| Compound | Case | Theory | Remark | Harmonic wavenumber [cm-1] |
|---|---|---|---|---|
| alpha-quartz SiO₂ | Zr_Si–Al_Si complex, charge 0, C1 symmetry, local vibrational mode: the only one, mostly of atoms other than the defect's Al, in a phonon gap | HSE06 at r²SCAN's lattice | its lab check passed, but had no case like this | 1050 |
| hydroxylated monoclinic HfO2(-111), with 2.3 terminal OH and 2.3 bridging OH per nm² | gain peak (mostly the C-H stretch of CH bonded to two C and Hf; the lower in wavenumber of 2 such) in the infrared difference spectrum (after less before, reacting groups only, field normal to the surface, 20 cm-1 line width) of the step O-H* + HfCp2Cl2 → O-Hf(C5H5)2Cl* + HCl, 1.3 nm² cell | r²SCAN+rVV10 | such values missed their lab check in r2SCAN+rVV10; other bonds also changed, which the equation doesn't show; the product may have lower forms | 3202 |